Simulation summary

compound  space group  theory  electronic permittivity by r2SCAN
orthorhombic BaLu$_{2}$O$_{4}$  #62  DFT (r2SCAN)  4.11
trigonal ScAlF$_{6}$  #149  DFT (r2SCAN)  2.21
orthorhombic NaBeB$_{3}$O$_{6}$  #33  DFT (r2SCAN)  2.33
double perovskite Ba$_{2}$YSbO$_{6}$  -  DFT (r2SCAN)  3.95
orthorhombic V$_{2}$MoO$_{8}$  #35  DFT (r2SCAN)  5.85
tetragonal LaYTi$_{2}$O$_{5}$S$_{2}$  #107  DFT (r2SCAN)  6.20
rhombohedral YMg(CN$_{2}$)N  #160  DFT (r2SCAN)  4.57
triclinic Hg$_{2}$VO$_{3}$  #2  DFT (r2SCAN)  8.82
monoclinic V$_{2}$WO$_{8}$  #8  DFT (r2SCAN)  5.53
monoclinic ZnAl$_{2}$SnN$_{4}$  #7  DFT (r2SCAN)  5.20
alpha-NaVO$_{3}$  -  DFT (r2SCAN)  3.17
rhombohedral LiVCl$_{6}$  #148  DFT (r2SCAN)  7.08
orthorhombic Mg$_{2}$ZnO$_{3}$  #71  DFT (r2SCAN)  3.51
cubic ordered Cd$_{0.875}$Zn$_{0.125}$Te  #216  DFT (r2SCAN)  7.56
ZnB3As3Se  No. 160  DFT (r2SCAN)  11.19
CaNiO3  Cmcm  DFT (r2SCAN)  10.78